DFT results

compound & space group & method & result \\
\hline
rhombohedral NH₄MnAs₃S₆ & R3 & DFT (r2SCAN) & average vibrational frequency of the nitrogen atoms 576 1/cm; average vibrational frequency of the hydrogen atoms 1687 1/cm; average vibrational frequency of the manganese atoms 134 1/cm; average vibrational frequency of the arsenic atoms 167 1/cm; average vibrational frequency of the sulfur atoms 221 1/cm \\
monoclinic K₃Ba₂US₆ & C2/m & r2SCAN+rVV10 & average vibrational frequency of the potassium atoms 115 1/cm; average vibrational frequency of the barium atoms 93 1/cm; average vibrational frequency of the uranium atoms 113 1/cm; average vibrational frequency of the sulfur atoms 200 1/cm \\
orthorhombic BaDyCuTe₃ & Cmcm & r2SCAN+rVV10 & average vibrational frequency of the barium atoms 78 1/cm; average vibrational frequency of the dysprosium atoms 95 1/cm; average vibrational frequency of the copper atoms 102 1/cm; average vibrational frequency of the tellurium atoms 104 1/cm \\
tetragonal ordered Ba₀.₅Sr₀.₅Te₂ & P4/nbm & r2SCAN+rVV10 & average vibrational frequency of the barium atoms 84 1/cm; average vibrational frequency of the strontium atoms 103 1/cm; average vibrational frequency of the tellurium atoms 90 1/cm \\
monoclinic Ba₂ZnSbAs & P2₁/m & r2SCAN+rVV10 & average vibrational frequency of the barium atoms 80 1/cm; average vibrational frequency of the zinc atoms 134 1/cm; average vibrational frequency of the antimony atoms 90 1/cm; average vibrational frequency of the arsenic atoms 141 1/cm \\
triclinic Ba₂Zn₇F₁₈ & P1̄ & DFT (r2SCAN) & average vibrational frequency of the barium atoms 89 1/cm; average vibrational frequency of the zinc atoms 193 1/cm; average vibrational frequency of the fluorine atoms 278 1/cm \\
orthorhombic Ag₂SnTe₂Se & Cmc2₁ & r2SCAN+rVV10 & ⟨ωph⟩ 104 1/cm; equivalent Debye temperature for the first phonon frequency moment 200 K; largest phonon DOS gap 22 1/cm; energy of zero-point lattice vibrations 19.3 meV per atom; specific heat cv at 298 K 0.218 J/(g K) \\
orthorhombic Ag₂TiSnS₄ & Pmn2₁ & DFT (r2SCAN) & average vibrational frequency of the silver atoms 64 1/cm; average vibrational frequency of the titanium atoms 265 1/cm; average vibrational frequency of the tin atoms 82 1/cm; average vibrational frequency of the sulfur atoms 217 1/cm \\
tetragonal LaAgOSe & P4/nmm & DFT (r2SCAN) & average vibrational frequency of the silver atoms 76 1/cm; average vibrational frequency of the lanthanum atoms 130 1/cm; average vibrational frequency of the oxygen atoms 361 1/cm; average vibrational frequency of the selenium atoms 125 1/cm \\
tetragonal YBi(PO₄)₂ & I4̄m2 & DFT (r2SCAN) & average vibrational frequency of the yttrium atoms 185 1/cm; average vibrational frequency of the bismuth atoms 110 1/cm; average vibrational frequency of the phosphorus atoms 637 1/cm; average vibrational frequency of the oxygen atoms 493 1/cm \\
orthorhombic LiEuO₂ & Pnma & DFT (r2SCAN) & ⟨ωph⟩ 302 1/cm; equivalent Debye temperature for the first phonon frequency moment 580 K; largest phonon DOS gap 54 1/cm; energy of zero-point lattice vibrations 56.2 meV per atom; specific heat cv at 298 K 0.429 J/(g K) \\
rhombohedral ZnIn₄P₄S & R3m & r2SCAN+rVV10 & average vibrational frequency of the zinc atoms 122 1/cm; average vibrational frequency of the indium atoms 124 1/cm; average vibrational frequency of the phosphorus atoms 301 1/cm; average vibrational frequency of the sulfur atoms 227 1/cm \\
BiAsSe & Pnma & r2SCAN+rVV10 & ⟨ωph⟩ 117 1/cm; equivalent Debye temperature for the first phonon frequency moment 224 K; largest phonon DOS gap 7 1/cm; energy of zero-point lattice vibrations 21.7 meV per atom; specific heat cv at 298 K 0.200 J/(g K) \\
orthorhombic Cr₂Te₂BrCl & Pmm2 & r2SCAN+rVV10 & average vibrational frequency of the chromium atoms 204 1/cm; average vibrational frequency of the tellurium atoms 115 1/cm; average vibrational frequency of the bromine atoms 112 1/cm; average vibrational frequency of the chlorine atoms 170 1/cm \\
CoCr2Se4 & C2/m & DFT (r2SCAN) & average vibrational frequency of the cobalt atoms 127 1/cm; average vibrational frequency of the chromium atoms 216 1/cm; average vibrational frequency of the selenium atoms 160 1/cm \\
monoclinic AuPS₂ & Pm & r2SCAN+rVV10 & average vibrational frequency of the gold atoms 79 1/cm; average vibrational frequency of the phosphorus atoms 373 1/cm; average vibrational frequency of the sulfur atoms 256 1/cm \\